Simulation summary

formula; case; functional; remark; ground-state Bader charge of Hf [e]; Q_Bader of Hf (final state, incl. core-hole charge) [e]
non-crystalline HfO2 carrying 6.7 OH per nm² of surface; "surface Hf atom (bonded to 6 O, and to S of the adsorbate; 3.3 Å below the adsorbate-free surface's top heavy atom) beside intact adsorbed BuSH, adsorbed at an areal density of 0.84/nm²"; r2SCAN on r2SCAN+rVV10 geometries; one small patch, and a learned potential made the glass; 2.60; 2.72